r2SCAN+rVV10 run on GaN(0001):F (3 F per 4 top Ga) + 7.6 HF nm⁻², 1.05 nm^2 surface supercell (remark: a rebuilt layer, which a real surface needn't reach; from a provisional projection; the polar slab has an unscreened field) finished: baseline mean ICOHP per surviving N–Ga back bond, prior to modification, surface N that goes on to bond 1 added H = -5.91 eV, average N-Ga back-bond ICOHP after surface modification (unbroken bonds, surface N with 1 added H) = -5.59 eV